| Compound | Space group | Method | Ti 3d orbital occupancy per atom | DOS-weighted average of E − E_F over occupied Ti 3d states [eV] | Mn 3d orbital occupancy per atom | DOS-weighted average of E − E_F over occupied Mn 3d states [eV] | Sb 5s orbital occupancy per atom | DOS-weighted average of E − E_F over occupied Sb 5s states [eV] |
|---|---|---|---|---|---|---|---|---|
| orthorhombic TiMnSb | Pnma | r2SCAN meta-GGA | 3.0 | -1.93 | 5.8 | -2.91 | 1.6 | -10.82 |